Calculated properties

With r2SCAN+rVV10, we obtain for CsCuCd3Te4 (#21) a ρ of 5.60 g/cm^3 and an atomization energy per atom of 2.68 eV/atom.
With r2SCAN+rVV10, we obtain for Ba2AgO2Cl (#166) a ρ of 4.87 g/cm^3, an energy above the lowest-energy combination of other phases of 22 meV atom⁻¹ and an atomization energy per atom of 4.72 eV/atom.